DFT results

TaCl3Br2⁻(g) → TaCl2Br2(g) + Cl⁻(g); ωB97M-V//ωB97X-D3(BJ) (remark: not checked against measurements); energy change on dissociation at 0 K: 2.73 eV
In-Ga-Zn oxide (amorphous, 2:1:2 metal atomic ratio), In atom (bonded to 6 O; 2.53 Å from the defect) at interstitial H (charge -1; as a hydroxyl; nearest metals Zn at 2.4 Å, In at 2.5 Å, Zn at 2.7 Å, Zn at 2.7 Å and In at 2.9 Å); r²SCAN (remark: such values missed their lab check, which had only other elements; a learned potential made the glass; metals trap two of the electrons, and in HSE06 such forms are almost never as stable as charge +1; includes a lasting rearrangement of the glass); indium-115 quadrupolar coupling C_Q: -235 MHz; EFG asymmetry parameter η: 0.31
W(OH)F4* fragmentation step giving WF4* + OH* on an W(110) slab; harmonic transition-state theory on RPBE//rev-vdW-DF2; log10 of the forward rate constant in s⁻¹ at 200 °C: 9.8; log10 of the forward rate constant in s⁻¹ at 300 °C: 10.2; log10 of the forward rate constant in s⁻¹ at 400 °C: 10.5; log10 of the reverse reaction rate per site in s⁻¹ at unit coverages and 300 °C: 6.4
substitutional N on the O site in amorphous In-Zn-O (In:Zn = 5:1), O site with Zn–O = 2.07 Å and In–O = 2.16, 2.19, 2.33 Å before defect formation; HSE06 (remark: a learned potential made the glass; not checked against measurements, and a related check on crystals missed; a single hole may be bound too weakly; one site in one model); (0/1-) CTL below the CBM: 0.79 eV; acceptor ionization energy (0/1-): 1.11 eV
HCOOH on hydroxylated monoclinic ZrO2(-111) with 4.5 bridging OH per nm², molecularly adsorbed at 0.75 per nm²; ωB97M-V//r2SCAN+rVV10 (remark: not checked against measurements; at best metastable, as a reacted form is lower in r2SCAN+rVV10; a bond of the surface opens); Ead (negative values indicate attraction to the surface): -1.19 eV
monoclinic (P21/c) Hf0.5Zr0.5O2 with Sr on 3.12% of the cation sites and compensating vacancies on 1.56% of the O sites, clamped to the polar phase's (111) plane at +1% biaxial strain, in its own lowest orientation, one quasi-random Zr16Hf15SrO63 cell; GGA-PBEsol (remark: not checked against measurements); mean static dielectric constant at fixed strain: 20.7; static permittivity normal to the film at fixed strain, with its long axis at about 55° to the film's normal, its twofold axis at about 55° to the film's normal and the normal within its obtuse angle: 22.2; mean optical dielectric constant: 5.27; minimum principal static dielectric constant (clamped, constant strain): 17.9; middle principal static relative permittivity at fixed strain: 21.4; highest principal component of the static clamped-strain permittivity: 22.7
interstitial H near the HfO2/Si(001) interface, 0.6 Å into the Si from interface 1, the upper (001) face of Si against HfO2, bonded to 1 O at charge +1, bonded to 1 Hf + 1 Si at charge -1; TASK (remark: one site in one model; shallow levels aren't counted; its depth differs with its charge); q for all EF within the Si band gap: 1 e
c-boron monoarsenide, interstitial N (N_i) diffusion, path: the lowest for long-range travel, charge -1; r²SCAN (remark: a rival form or path lies close; not checked against measurements); energy barrier to migration with the cell volume changed hydrostatically by -1.5%: 1.440 eV; energy barrier to migration with the cell volume changed hydrostatically by +1.5%: 1.415 eV; diffusion barrier with -2% equibiaxial strain applied in the (001) plane (most favourable orientation): 1.430 eV; diffusion barrier with +2% equibiaxial strain applied in the (001) plane (most favourable orientation): 1.399 eV; migration energy at -1% strain under uniaxial stress along [110], most favorable orientation: 1.430 eV; migration energy at +1% strain under uniaxial stress along [110], most favorable orientation: 1.416 eV